Simulation summary

| compound | case | functional | remark | result |
|---|---|---|---|---|
| isolated Ni adatom on Ir(110) | - | DFT-PBEsol | - | distance to the nearest Ir atom (at the easiest hop's saddle) 2.34 Å; height above the clean surface's outermost atom (at the easiest hop's saddle) 1.14 Å; Bader charge (at the easiest hop's saddle) 0.23 e; magnitude of its Hirshfeld spin moment (at the easiest hop's saddle) 0.00 μB |
| In_Hf defect near the interface between amorphous HfO₂ and the amorphous In₂O₃ beneath it | 2.2 Å into the amorphous HfO2 from interface 1, at a site bonded to 6 O | DFT-HSE06 | one site in one model; involves a charge at which the stack's own anions bond to each other; this method missed its lab check; includes rebonding | mass-weighted displacement ΔQ between the charge states (+1/-1) 12.5 amu^½ Å |
| 2H-molybdenum disulfide | V_S-Nb_Mo complex, 2H polytype, at the measured lattice, charge -1, atom: Nb with 5 S at 2.41 to 2.43 Å and 2 Mo at 3.09 Å, part of the defect | HSE06 ΔSCF on r2SCAN geometries | such values missed their lab check, which had only other elements | core-level Nb 3d binding-energy shift (relative to Nb on Mo's site at charge -1) 0.06 eV |
| bare β-Si3N4(0001) | Ru atom (bonded to 7 C, and to N and Si of the surface) of intact adsorbed RuCp2, coverage 0.67 per nm² | r2SCAN ΔSCF on r2SCAN+rVV10 geometries | not checked against measurements; the surface is metastable, as it has a lower form; partly dissociated, with a bond stretched by over 18%; less sure for a transition metal in a compound | initial-state part of the Ru 3d5/2 shift (relative to Ru bonded to 10 C in gaseous RuCp2) 2.45 eV |